Computed values

| compound | case | method | remark | vertical trap level above the valence band edge for q = +1 → +2 [eV] | E_CBM − ε_vert(+1→+2) [eV] |
|---|---|---|---|---|---|
| amorphous Hf33.33O66.67 (at.%) | Ru_Hf, site-averaged | HSE06 | this method missed its lab check; a learned potential made the glass; only 3 of 6 sites gave a value | -0.13 | 5.74 |